| crystal | system | functional | remark | infrared intensity I⊥ (per cell, field perpendicular to the surface plane) [km/mol] |
|---|---|---|---|---|
| amorphous SiO2 with a surface OH density of 4.1 nm⁻² | band of the Si-O stretch of OH bonded to Si (the lower in wavenumber of 2 such; 2 modes per cell) at the reacting site after the step O-H* + Si(nPr)(OMe)3 → O-Si(OMe)3* + C3H8, 1.5 nm² cell | r²SCAN+rVV10 | not checked against measurements; one small patch, and a learned potential made the glass; the product may have lower forms | 66 |
| Si(001)-(2×1):H surface (termination intact outside the sites involved) | band of the antisymmetric Ge-H stretch of GeH2 bonded to two Ge (one mode per cell) at the reacting site after the step Ge2H6(g) → Ge2H5* + H* (at the two atoms of one dimer (bare Ge and bare Ge)), 2.4 nm² cell | DFT (PBEsol) | not checked against measurements; the product may have lower forms | 7.3 |